compound & space group & functional & result \\
\hline
PuLi2Br6 & P-31c & r2SCAN+rVV10 & electron mass (in the ab plane) 18 m_e \\
ordered TlInTe0.5Se1.5 & Fmm2 & r2SCAN+rVV10 & electron mass (along c) 0.43 m_e; electron mass (along b) 0.47 m_e; electron mass (along a) 0.52 m_e \\